Bi2Mg5Sb8 [I4122, no. 98], temperature: 900, bands: hse06, carriers: electrons, doping: 19 / AMSET without the carriers' screening of phonons (r2SCAN's bands fitted to HSE06's, with spin-orbit coupling) / Seebeck coefficient calculated with AMSET at 900 K and an electron concentration of 10¹⁹ cm⁻³ -412 uV/K / (S²σ)_max (n-type, T = 900 K, AMSET) 31.7 μW/(cm K²) / peak n-type thermoelectric power factor S²σ at 900 K along the most favorable axis, from AMSET 37.9 μW/(cm K²) / ratio of the maximum n-type power factor along the best axis to the worst-axis power factor at the same carrier concentration (AMSET, 900 K) 2.0 / ZT at optimal n-type doping (T = 900 K, assumed κ_L) 1.82
NaMo2O4 [P-1], temperature: 900, bands: hse06, carriers: electrons, doping: 19 / AMSET without the carriers' screening of phonons (r2SCAN's bands fitted to HSE06's, with spin-orbit coupling) / Seebeck coefficient calculated with AMSET at 900 K and an electron concentration of 10¹⁹ cm⁻³ -385 uV/K / (S²σ)_max (n-type, T = 900 K, AMSET) 7.0 μW/(cm K²) / peak n-type thermoelectric power factor S²σ at 900 K along the most favorable axis, from AMSET 20.6 μW/(cm K²) / ratio of the maximum n-type power factor along the best axis to the worst-axis power factor at the same carrier concentration (AMSET, 900 K) 1000 / ZT at optimal n-type doping (T = 900 K, assumed κ_L) 0.54
HgAs2 [P43212, no. 96] / AMSET without the carriers' screening of phonons (r2SCAN's bands fitted to HSE06's, with spin-orbit coupling) / Seebeck coefficient calculated with AMSET at 900 K and an electron concentration of 10¹⁹ cm⁻³ -352 uV/K / Fröhlich scattering rate for electrons in the pristine material at 900 K 65.1 per ps
Bi3LaNa6 [R-3m, no. 166], temperature: 900, bands: hse06, carriers: electrons, doping: 19 / AMSET without the carriers' screening of phonons (r2SCAN's bands fitted to HSE06's, with spin-orbit coupling) / Seebeck coefficient calculated with AMSET at 900 K and an electron concentration of 10¹⁹ cm⁻³ -198 uV/K / (S²σ)_max (n-type, T = 900 K, AMSET) 13.4 μW/(cm K²) / peak n-type thermoelectric power factor S²σ at 900 K along the most favorable axis, from AMSET 19.1 μW/(cm K²) / ratio of the maximum n-type power factor along the best axis to the worst-axis power factor at the same carrier concentration (AMSET, 900 K) 7.0 / ZT at optimal n-type doping (T = 900 K, assumed κ_L) 0.74
Rh3GaO6 [R3, no. 146], temperature: 900, bands: hse06, carriers: electrons, doping: 19 / AMSET without the carriers' screening of phonons (r2SCAN's bands fitted to HSE06's, with spin-orbit coupling) / Seebeck coefficient calculated with AMSET at 900 K and an electron concentration of 10¹⁹ cm⁻³ -640 uV/K / (S²σ)_max (n-type, T = 900 K, AMSET) 20.6 μW/(cm K²) / peak n-type thermoelectric power factor S²σ at 900 K along the most favorable axis, from AMSET 21.5 μW/(cm K²) / ratio of the maximum n-type power factor along the best axis to the worst-axis power factor at the same carrier concentration (AMSET, 900 K) 1.1 / ZT at optimal n-type doping (T = 900 K, assumed κ_L) 1.28
Zr10Co9CuSn2Bi8 [P-4], temperature: 900, bands: hse06, carriers: electrons, doping: 19 / AMSET without the carriers' screening of phonons (r2SCAN's bands fitted to HSE06's, with spin-orbit coupling) / Seebeck coefficient calculated with AMSET at 900 K and an electron concentration of 10¹⁹ cm⁻³ -528 uV/K / (S²σ)_max (n-type, T = 900 K, AMSET) 27.8 μW/(cm K²) / peak n-type thermoelectric power factor S²σ at 900 K along the most favorable axis, from AMSET 50.6 μW/(cm K²) / ratio of the maximum n-type power factor along the best axis to the worst-axis power factor at the same carrier concentration (AMSET, 900 K) 3.1 / ZT at optimal n-type doping (T = 900 K, assumed κ_L) 1.33
Ga12HgRb4Sb6P4 [I-43m, no. 217], temperature: 900, bands: hse06, carriers: electrons, doping: 19 / AMSET without the carriers' screening of phonons (r2SCAN's bands fitted to HSE06's, with spin-orbit coupling) / Seebeck coefficient calculated with AMSET at 900 K and an electron concentration of 10¹⁹ cm⁻³ -456 uV/K / (S²σ)_max (n-type, T = 900 K, AMSET) 64.5 μW/(cm K²) / peak n-type thermoelectric power factor S²σ at 900 K along the most favorable axis, from AMSET 64.5 μW/(cm K²) / ratio of the maximum n-type power factor along the best axis to the worst-axis power factor at the same carrier concentration (AMSET, 900 K) 1.0 / ZT at optimal n-type doping (T = 900 K, assumed κ_L) 2.20
LaP [P63/mmc, no. 194], temperature: 900, bands: hse06, carriers: electrons, doping: 19 / AMSET without the carriers' screening of phonons (r2SCAN's bands fitted to HSE06's, with spin-orbit coupling) / Seebeck coefficient calculated with AMSET at 900 K and an electron concentration of 10¹⁹ cm⁻³ -155 uV/K / (S²σ)_max (n-type, T = 900 K, AMSET) 19.6 μW/(cm K²) / peak n-type thermoelectric power factor S²σ at 900 K along the most favorable axis, from AMSET 28.0 μW/(cm K²) / ZT at optimal n-type doping (T = 900 K, assumed κ_L) 0.76
AcP [Fm-3m, no. 225], temperature: 900, bands: hse06, carriers: electrons, doping: 19 / AMSET without the carriers' screening of phonons (r2SCAN's bands fitted to HSE06's, with spin-orbit coupling) / Seebeck coefficient calculated with AMSET at 900 K and an electron concentration of 10¹⁹ cm⁻³ -270 uV/K / (S²σ)_max (n-type, T = 900 K, AMSET) 22.3 μW/(cm K²) / peak n-type thermoelectric power factor S²σ at 900 K along the most favorable axis, from AMSET 22.3 μW/(cm K²) / ratio of the maximum n-type power factor along the best axis to the worst-axis power factor at the same carrier concentration (AMSET, 900 K) 1.0 / ZT at optimal n-type doping (T = 900 K, assumed κ_L) 0.95
beta-V2O5 [P21/m, no. 11], temperature: 900, bands: hse06, carriers: electrons, doping: 19 / AMSET without the carriers' screening of phonons (r2SCAN's bands fitted to HSE06's, with spin-orbit coupling) / Seebeck coefficient calculated with AMSET at 900 K and an electron concentration of 10¹⁹ cm⁻³ -477 uV/K / (S²σ)_max (n-type, T = 900 K, AMSET) 4.5 μW/(cm K²) / peak n-type thermoelectric power factor S²σ at 900 K along the most favorable axis, from AMSET 9.9 μW/(cm K²) / ratio of the maximum n-type power factor along the best axis to the worst-axis power factor at the same carrier concentration (AMSET, 900 K) 265.3 / ZT at optimal n-type doping (T = 900 K, assumed κ_L) 0.35
KBaYWO6 [F-43m], temperature: 900, bands: hse06, carriers: electrons, doping: 19 / AMSET without the carriers' screening of phonons (r2SCAN's bands fitted to HSE06's, with spin-orbit coupling) / Seebeck coefficient calculated with AMSET at 900 K and an electron concentration of 10¹⁹ cm⁻³ -539 uV/K / (S²σ)_max (n-type, T = 900 K, AMSET) 9.9 μW/(cm K²) / peak n-type thermoelectric power factor S²σ at 900 K along the most favorable axis, from AMSET 9.9 μW/(cm K²) / ratio of the maximum n-type power factor along the best axis to the worst-axis power factor at the same carrier concentration (AMSET, 900 K) 1.0 / ZT at optimal n-type doping (T = 900 K, assumed κ_L) 0.65
In6TeO12 [R-3, no. 148], temperature: 900, bands: hse06, carriers: electrons, doping: 19 / AMSET without the carriers' screening of phonons (r2SCAN's bands fitted to HSE06's, with spin-orbit coupling) / Seebeck coefficient calculated with AMSET at 900 K and an electron concentration of 10¹⁹ cm⁻³ -243 uV/K / (S²σ)_max (n-type, T = 900 K, AMSET) 2.5 μW/(cm K²) / peak n-type thermoelectric power factor S²σ at 900 K along the most favorable axis, from AMSET 2.6 μW/(cm K²) / ratio of the maximum n-type power factor along the best axis to the worst-axis power factor at the same carrier concentration (AMSET, 900 K) 1.1 / ZT at optimal n-type doping (T = 900 K, assumed κ_L) 0.18
UBiBaKO7 [Imma, no. 74], temperature: 900, bands: hse06, carriers: electrons, doping: 19 / AMSET without the carriers' screening of phonons (r2SCAN's bands fitted to HSE06's, without spin-orbit coupling) / Seebeck coefficient calculated with AMSET at 900 K and an electron concentration of 10¹⁹ cm⁻³ -579 uV/K / (S²σ)_max (n-type, T = 900 K, AMSET) 2.4 μW/(cm K²) / peak n-type thermoelectric power factor S²σ at 900 K along the most favorable axis, from AMSET 6.9 μW/(cm K²) / ratio of the maximum n-type power factor along the best axis to the worst-axis power factor at the same carrier concentration (AMSET, 900 K) 83.7 / ZT at optimal n-type doping (T = 900 K, assumed κ_L) 0.20
VCs2SbO6 [Pnma, no. 62], temperature: 900, bands: hse06, carriers: electrons, doping: 19 / AMSET without the carriers' screening of phonons (r2SCAN's bands fitted to HSE06's, with spin-orbit coupling) / Seebeck coefficient calculated with AMSET at 900 K and an electron concentration of 10¹⁹ cm⁻³ -522 uV/K / (S²σ)_max (n-type, T = 900 K, AMSET) 1.5 μW/(cm K²) / peak n-type thermoelectric power factor S²σ at 900 K along the most favorable axis, from AMSET 4.5 μW/(cm K²) / ratio of the maximum n-type power factor along the best axis to the worst-axis power factor at the same carrier concentration (AMSET, 900 K) 1000 / ZT at optimal n-type doping (T = 900 K, assumed κ_L) 0.13
WCaRa2O6 [Fm-3m, no. 225], temperature: 900, bands: hse06, carriers: electrons, doping: 19 / AMSET without the carriers' screening of phonons (r2SCAN's bands fitted to HSE06's, with spin-orbit coupling) / Seebeck coefficient calculated with AMSET at 900 K and an electron concentration of 10¹⁹ cm⁻³ -500 uV/K / (S²σ)_max (n-type, T = 900 K, AMSET) 5.0 μW/(cm K²) / peak n-type thermoelectric power factor S²σ at 900 K along the most favorable axis, from AMSET 5.0 μW/(cm K²) / ratio of the maximum n-type power factor along the best axis to the worst-axis power factor at the same carrier concentration (AMSET, 900 K) 1.0 / ZT at optimal n-type doping (T = 900 K, assumed κ_L) 0.37
AlAuTe2 [Ibam, no. 72], temperature: 900, bands: hse06, carriers: electrons, doping: 19 / AMSET without the carriers' screening of phonons (r2SCAN's bands fitted to HSE06's, with spin-orbit coupling) / Seebeck coefficient calculated with AMSET at 900 K and an electron concentration of 10¹⁹ cm⁻³ -275 uV/K / (S²σ)_max (n-type, T = 900 K, AMSET) 14.9 μW/(cm K²) / peak n-type thermoelectric power factor S²σ at 900 K along the most favorable axis, from AMSET 18.7 μW/(cm K²) / ratio of the maximum n-type power factor along the best axis to the worst-axis power factor at the same carrier concentration (AMSET, 900 K) 2.1 / ZT at optimal n-type doping (T = 900 K, assumed κ_L) 0.87
MoLiO2 [P-1, no. 2], temperature: 900, bands: hse06, carriers: electrons, doping: 19 / AMSET without the carriers' screening of phonons (r2SCAN's bands fitted to HSE06's, with spin-orbit coupling) / Seebeck coefficient calculated with AMSET at 900 K and an electron concentration of 10¹⁹ cm⁻³ -582 uV/K / (S²σ)_max (n-type, T = 900 K, AMSET) 13.6 μW/(cm K²) / peak n-type thermoelectric power factor S²σ at 900 K along the most favorable axis, from AMSET 30.7 μW/(cm K²) / ratio of the maximum n-type power factor along the best axis to the worst-axis power factor at the same carrier concentration (AMSET, 900 K) 100.3 / ZT at optimal n-type doping (T = 900 K, assumed κ_L) 0.89
ordered CdGeAs1.5P0.5 [C2, no. 5] / AMSET without the carriers' screening of phonons (r2SCAN's bands fitted to HSE06's, with spin-orbit coupling) / Seebeck coefficient calculated with AMSET at 900 K and an electron concentration of 10¹⁹ cm⁻³ -133 uV/K / Fröhlich scattering rate for electrons in the pristine material at 900 K 18.0 per ps
SnInBiGeTe6 [P-3, no. 147], temperature: 900, bands: hse06, carriers: electrons, doping: 19 / AMSET without the carriers' screening of phonons (r2SCAN's bands fitted to HSE06's, with spin-orbit coupling) / Seebeck coefficient calculated with AMSET at 900 K and an electron concentration of 10¹⁹ cm⁻³ -368 uV/K / (S²σ)_max (n-type, T = 900 K, AMSET) 13.7 μW/(cm K²) / peak n-type thermoelectric power factor S²σ at 900 K along the most favorable axis, from AMSET 17.2 μW/(cm K²) / ratio of the maximum n-type power factor along the best axis to the worst-axis power factor at the same carrier concentration (AMSET, 900 K) 2.6 / ZT at optimal n-type doping (T = 900 K, assumed κ_L) 0.88
ScTlSe2 [P63/mmc, no. 194], temperature: 900, bands: hse06, carriers: electrons, doping: 19 / AMSET without the carriers' screening of phonons (r2SCAN's bands fitted to HSE06's, with spin-orbit coupling) / Seebeck coefficient calculated with AMSET at 900 K and an electron concentration of 10¹⁹ cm⁻³ -549 uV/K / (S²σ)_max (n-type, T = 900 K, AMSET) 12.7 μW/(cm K²) / peak n-type thermoelectric power factor S²σ at 900 K along the most favorable axis, from AMSET 18.2 μW/(cm K²) / ratio of the maximum n-type power factor along the best axis to the worst-axis power factor at the same carrier concentration (AMSET, 900 K) 9.1 / ZT at optimal n-type doping (T = 900 K, assumed κ_L) 0.75
HfPb2Se4 [Pbam, no. 55], temperature: 900, bands: hse06, carriers: electrons, doping: 19 / AMSET without the carriers' screening of phonons (r2SCAN's bands fitted to HSE06's, with spin-orbit coupling) / Seebeck coefficient calculated with AMSET at 900 K and an electron concentration of 10¹⁹ cm⁻³ -522 uV/K / (S²σ)_max (n-type, T = 900 K, AMSET) 8.0 μW/(cm K²) / peak n-type thermoelectric power factor S²σ at 900 K along the most favorable axis, from AMSET 16.6 μW/(cm K²) / ratio of the maximum n-type power factor along the best axis to the worst-axis power factor at the same carrier concentration (AMSET, 900 K) 4.5 / ZT at optimal n-type doping (T = 900 K, assumed κ_L) 0.56
CaPo [P63/mmc], temperature: 900, bands: hse06, carriers: electrons, doping: 19 / AMSET without the carriers' screening of phonons (r2SCAN's bands fitted to HSE06's, with spin-orbit coupling) / Seebeck coefficient calculated with AMSET at 900 K and an electron concentration of 10¹⁹ cm⁻³ -448 uV/K / (S²σ)_max (n-type, T = 900 K, AMSET) 15.4 μW/(cm K²) / peak n-type thermoelectric power factor S²σ at 900 K along the most favorable axis, from AMSET 16.9 μW/(cm K²) / ratio of the maximum n-type power factor along the best axis to the worst-axis power factor at the same carrier concentration (AMSET, 900 K) 1.4 / ZT at optimal n-type doping (T = 900 K, assumed κ_L) 0.86
BiNiLa [F-43m, no. 216], temperature: 900, bands: hse06, carriers: electrons, doping: 19 / AMSET without the carriers' screening of phonons (r2SCAN's bands fitted to HSE06's, with spin-orbit coupling) / Seebeck coefficient calculated with AMSET at 900 K and an electron concentration of 10¹⁹ cm⁻³ -90 uV/K / (S²σ)_max (n-type, T = 900 K, AMSET) 210.4 μW/(cm K²) / peak n-type thermoelectric power factor S²σ at 900 K along the most favorable axis, from AMSET 210.4 μW/(cm K²) / ratio of the maximum n-type power factor along the best axis to the worst-axis power factor at the same carrier concentration (AMSET, 900 K) 1.0 / ZT at optimal n-type doping (T = 900 K, assumed κ_L) 2.67
Pd3SnO8 [P21/c], temperature: 900, bands: hse06, carriers: electrons, doping: 19 / AMSET without the carriers' screening of phonons (r2SCAN's bands fitted to HSE06's, with spin-orbit coupling) / Seebeck coefficient calculated with AMSET at 900 K and an electron concentration of 10¹⁹ cm⁻³ -435 uV/K